## clean TiN(100) surface, reaction Mo(cht)(CO)3 → C10H7MoO3* + H* (by C-H scission, on the surface's metal atoms; Mo(cht)(CO)3 = tricarbonyl(cycloheptatriene)molybdenum) at a full inhibitor layer of aniline (bound by aniline → C6H6N* + ½ H2; 4.5 per nm²), less one molecule per cell,, supercell area 1.78 nm², p_gas = 10 Pa
transition-state theory on r²SCAN+rVV10 results
remark: not checked against measurements; its electronic state is in doubt; with estimated vibrations
log10 of the attempt frequency for reaction from the adsorbed state in s⁻¹ at 250 °C: 10.8

## clean Ru(0001), reaction Ru(acac)3 → Ru(acac)2* + acac* (Ru(acac)3 = tris(acetylacetonato)ruthenium) at a full inhibitor layer of bis(dimethylamino)dimethylsilane (bound by SiMe2(NMe2)2 → SiC6H17N2* + ½ H2; 1.9 per nm²), less one molecule per cell,, supercell area 1.57 nm², p_gas = 10 Pa
transition-state theory on r²SCAN+rVV10 results
remark: not checked against measurements; from a constrained structure, not a true saddle; the top may be a constrained point on the way into the layer; with estimated vibrations
log10 of the attempt frequency for reaction from the adsorbed state in s⁻¹ at 250 °C: 8.6
log10 of the first-order rate constant for reaction of the adsorbed species, in s⁻¹, at 250 °C: -1.0

## clean Cu(111), reaction [C6H5N]H* + SiH2(NEt2)2 → [C6H5N]SiH2(NEt2)* + HNEt2 (SiH2(NEt2)2 = bis(diethylamino)silane) at a full inhibitor layer of aniline (bound by aniline → C6H6N* + ½ H2; 5.4 per nm²), less one molecule per cell,, supercell area 1.48 nm², p_gas = 10 Pa
transition-state theory on r²SCAN+rVV10 results
remark: not checked against measurements; a higher saddle may lie on the way; an unconfirmed saddle; with estimated vibrations
log10 of the attempt frequency for reaction from the adsorbed state in s⁻¹ at 250 °C: 12.2
log10 of the first-order rate constant for reaction of the adsorbed species, in s⁻¹, at 250 °C: -10.6

## clean W(110), reaction Mo(cht)(CO)3 → Mo(cht)(CO)2* + CO* (Mo(cht)(CO)3 = tricarbonyl(cycloheptatriene)molybdenum) at a full inhibitor layer of butylphosphonic acid (bound by BuPO3H2 → PC4H10O3* + ½ H2; 5.4 per nm²), supercell area 1.48 nm², p_gas = 10 Pa
transition-state theory on r²SCAN+rVV10 results
remark: not checked against measurements; a structure isn't fully relaxed; from a constrained structure, not a true saddle; with estimated vibrations
log10 of the attempt frequency for reaction from the adsorbed state in s⁻¹ at 250 °C: 9.7
log10 of the first-order rate constant for reaction of the adsorbed species, in s⁻¹, at 250 °C: -71.7